First-principles data

r²SCAN+rVV10 gives the reaction OH* + MeSH → SMe* + H2O (MeSH = methanethiol) on model SiOCH: methylated a-SiO2, 2.8 Si-CH3 nm⁻², 1.4 OH nm⁻² (simulation cell cross-section 1.45 nm²) (remark: one patch of a glass that a learned potential made; the slab may have a lower form) a H-O distance at the transition state (a bond that the reaction forms) of 1.12 Å, a Si-S distance at the transition state (a bond that the reaction forms) of 2.40 Å, a S-H distance at the transition state (a bond that the reaction breaks) of 1.76 Å, a Si-O distance at the transition state (a bond that the reaction breaks) of 1.80 Å, a lower bound on the transition state's imaginary frequency of 602 cm-1 and a zero-point correction to the transition-state energy (relative to the separated reactants) of 0.00 eV.